At the r2SCAN+rVV10 level, Hf4O4TeS3 (I4mm) (I4mm order with 43% unlike pairs) (remark: doubtful: it includes the strain energy of another functional's geometry) shows an energy relative to the I4mm ordering with 57% unlike pairs of -0.007 meV atom⁻¹.